First-principles data

zinc-blende SiGe (F-43m); AM05; B_0 80 GPa
InO7ScSi2 (C2); MACE-MPA-0 (machine-learned potential); B_0 150 GPa